| crystal | symmetry | method | result |
|---|---|---|---|
| monoclinic FeSi$_3$ | P2$_1$/m | r2SCAN meta-GGA | bare conduction-electron plasma energy E$_p$ 1.68 eV; unscreened plasma energy (minimum over polarisation directions) 1.07 eV; position of the lowest plasmon resonance 20.90 eV; solar-weighted absorptance of an optically thick sample 51 %; daylight transmission at 10 nm thickness 22 %; hyperbolic spectral bandwidth Δ(ħω) 0.00 eV |
| BaMg3 | Cmcm | r2SCAN meta-GGA | bare conduction-electron plasma energy E$_p$ 3.32 eV; unscreened plasma energy (minimum over polarisation directions) 3.05 eV; position of the lowest plasmon resonance 9.04 eV; plasmonic figure of merit −ε′/ε″ at 633 nm 0.82; solar-weighted absorptance of an optically thick sample 30 %; daylight transmission at 10 nm thickness 28 % |
| orthorhombic La$_2$Cu$_3$Si$_3$ | Amm2 | r2SCAN meta-GGA | bare conduction-electron plasma energy E$_p$ 3.36 eV; unscreened plasma energy (minimum over polarisation directions) 2.95 eV; position of the lowest plasmon resonance 14.49 eV; solar-weighted absorptance of an optically thick sample 49 %; daylight transmission at 10 nm thickness 28 %; hyperbolic spectral bandwidth Δ(ħω) 0.00 eV |
| tetragonal LaMgSi | I4/mmm | r2SCAN meta-GGA | bare conduction-electron plasma energy E$_p$ 2.00 eV; unscreened plasma energy (minimum over polarisation directions) 1.77 eV; position of the lowest plasmon resonance 13.10 eV; solar-weighted absorptance of an optically thick sample 52 %; daylight transmission at 10 nm thickness 26 %; hyperbolic spectral bandwidth Δ(ħω) 0.00 eV |